Computed values

1. ZrCuSn [P63mc], neutral Zr vacancy, 36-atom cell, from the pure elements: PET-OMAD-S (machine-learned potential) ΔEf 1.69 eV
2. Ni3AuSb8 [R-3], point defect Ni(Sb)⁰ (next to 3 Ni and 1 Sb), 48 atoms per supercell, pure elements as reference: HSE06 hybrid DFT (remark: doubtful: it includes the strain energy of another functional's geometry) ΔEf 2.40 eV
3. VNi6Si [P4/mmm], neutral vanadium-on-Ni antisite defect (next to 8 Ni, 2 Si and 2 V), 32 atoms per supercell, pure elements as reference: DFT (PBEsol) ΔEf 0.49 eV
4. Ca2MgAu [P4/mmm], point defect V(Ca)⁰, 32 atoms per supercell, pure elements as reference: DFT (PBEsol) ΔEf 1.46 eV
5. MgAu8Ga2 [P-1], point defect Ga(i)⁰, 33 atoms per supercell, pure elements as reference: WC (remark: doubtful: it includes the strain energy of another functional's geometry) ΔEf 0.88 eV
6. W2V2S5Se3 [P3m1], point defect Vac(V)⁰ (next to 6 S), 36 atoms per supercell, pure elements as reference: r2SCAN meta-GGA (remark: doubtful: it includes the strain energy of another functional's geometry) ΔEf 5.65 eV
7. Ta3WMo8 [P1], point defect V(Ta)⁰ (site 2 of 3), 24 atoms per supercell, pure elements as reference: PET-OMat-S (machine-learned potential) ΔEf 3.89 eV
8. Ta7Mo [P-1], point defect Ta(Mo)⁰, 32-atom simulation cell, Ta-rich chemical potentials: HSE06 hybrid DFT (remark: doubtful: it includes the strain energy of another functional's geometry) ΔEf -0.06 eV
9. NbPt12Al3 [P4/mmm], point defect V(Al)⁰ (site 1 of 2), 32 atoms per supercell, pure elements as reference: r2SCAN+SOC (remark: doubtful: it includes the strain energy of another functional's geometry) ΔEf 3.58 eV
10. Ba2YAg3Bi4 [P-4m2], point defect H(i)⁰, 30 atoms per supercell, pure elements as reference: HSE06 hybrid DFT (remark: doubtful: it includes the strain energy of another functional's geometry) ΔEf -0.54 eV
11. Ta3WSe8 [Cm], neutral Se vacancy (site 4 of 8), 36-atom cell, from the pure elements: mBEEF (remark: doubtful: it includes the strain energy of another functional's geometry) ΔEf 1.85 eV
12. In2Ga4As5Sb [Pm], neutral As-on-Ga antisite (site 2 of 4), 24-atom cell, from the pure elements: rev-vdW-DF2 (remark: doubtful: it includes the strain energy of another functional's geometry) ΔEf 1.76 eV
13. Cr4NiGaS8 [F-43m], point defect S(Cr)⁰, 28 atoms per supercell, pure elements as reference: MACE-MPA-0 (machine-learned potential) ΔEf 3.46 eV
14. In2Ga4P5Sb [Cm], point defect V(In)⁰ (next to 4 P), 36 atoms per supercell, pure elements as reference: r2SCAN meta-GGA (remark: doubtful: it includes the strain energy of another functional's geometry) ΔEf 4.02 eV
15. GaAl3As4 [Cm], neutral As vacancy (site 3 of 8), 32-atom cell, from the pure elements: r2SCAN+D4 ΔEf 4.32 eV
16. LiEuPSe4 [Ama2], point defect Li(P)⁰, 28 atoms per supercell, pure elements as reference: r2SCAN meta-GGA ΔEf 0.05 eV
17. Ga4PAsSb2 [Pmm2], point defect V(Sb)⁰, 32 atoms per supercell, pure elements as reference: PET-OMat-S (machine-learned potential) ΔEf 2.00 eV
18. Ga5Al2Sb7 [R3m], point defect V(Ga)⁰ (site 4 of 5), 42 atoms per supercell, pure elements as reference: HSE06 hybrid DFT (remark: doubtful: it includes the strain energy of another functional's geometry) ΔEf 3.01 eV
19. YCrO4F [C2/m], point defect V(Cr)⁰, 28 atoms per supercell, pure elements as reference: WC (remark: doubtful: it includes the strain energy of another functional's geometry) ΔEf 9.68 eV
20. La3Si2N3O4 [I-4m2], point defect N(i)⁰, 60 atoms per supercell, pure elements as reference: r2SCAN meta-GGA ΔEf 2.35 eV
21. ZrS2 [C2/m], point defect V(Zr)⁰ (site 1 of 2), 36-atom simulation cell, S-rich chemical potentials: r2SCAN meta-GGA ΔEf 3.21 eV
22. Sc2In3Ga3N8 [Cm], point defect V(Ga)⁰ (site 1 of 3), 32 atoms per supercell, pure elements as reference: MACE-MPA-0 (machine-learned potential) (remark: doubtful: the cell, or its vacuum, may be too small for this result) ΔEf 4.84 eV
23. ordered PdTe1.5Se0.5 [P2_1], point defect Te(i)⁰, 24 atoms per supercell, pure elements as reference: r2SCAN+rVV10 (remark: doubtful) ΔEf 2.51 eV
24. Y4GeBiSe2 [P2/m], point defect Se(i)⁰, 32 atoms per supercell, pure elements as reference: r2SCAN meta-GGA ΔEf 0.66 eV
25. Cd5ZnSe5Te [P3], point defect Te(Cd)⁰ (site 2 of 3), 36 atoms per supercell, pure elements as reference: HSE06 hybrid DFT (remark: doubtful: it includes the strain energy of another functional's geometry) ΔEf 3.16 eV
26. Ti2Co4Al3 [P-3m1], point defect V(Al)⁰ (14-fold site), 36 atoms per supercell, pure elements as reference: MACE-MPA-0 (machine-learned potential) ΔEf 1.80 eV
27. ScBiSb2Se6, neutral Se vacancy (site 6 of 6) in a sheet, 20-atom cell, from the pure elements: r2SCAN meta-GGA ΔEf 1.75 eV
28. SnGe3 [R3m], neutral Ge vacancy (site 3 of 6), 32-atom cell, Ge-rich: PET-OMat-S (machine-learned potential) ΔEf 2.23 eV
29. Ba5Au2Ga [I4/mcm], point defect V(Ba)⁰ (8-fold site), 32 atoms per supercell, pure elements as reference: SevenNet-l3i5 (machine-learned potential) ΔEf 0.67 eV
30. CuMn2Se4 [Fd-3m], point defect Mn(Cu)⁰, 28 atoms per supercell, pure elements as reference: PET-OMat-S (machine-learned potential) ΔEf 0.07 eV
31. Ga3Al3As5Sb [Pm], neutral As vacancy (site 2 of 5), 24-atom cell, from the pure elements: r2SCAN+rVV10 ΔEf 3.48 eV
32. TiMoAlN [P-3m1], point defect Al(Ti)⁰, 32 atoms per supercell, pure elements as reference: r2SCAN meta-GGA ΔEf 1.96 eV